crystal; space group; case; method; remark; result
Nb3SeS5; #146; -; optPBE-vdW; -; volume 20.6 Å³ per atom
Ba2AlNi3Ge4; #21; -; DFT-PBEsol; -; volume 19.7 Å³ per atom
Pt2B; Pnnm; -; r2SCAN+SOC; -; DOS near EF (about ±0.4 eV) 0.316 states/eV per atom
Ti4ZnCoN2; Amm2; -1.2% biaxial strain in the (010) plane; DFT (LDA); -; DOS near EF (about ±0.2 eV) 0.592 states/eV per atom
In3AlN2SbP; #8; -; optPBE-vdW; -; volume 21.6 Å³ per atom
ZrCu5Sb; #123; -; PET-MAD-S 1.6 (machine-learned potential); doubtful: it relaxed to a cell whose proportions differ from the given one's by over 8%; lowest zone-center optical phonon frequency (negative if imaginary) 19.67 1/cm
HgAsP; #156; -; HSEsol; doubtful: so small a gap may close between the k-points; computed band gap 0.03 eV
PbSn4SeTe4; #107; -; DFT-HSE06; -; formation energy per atom -0.32 eV per atom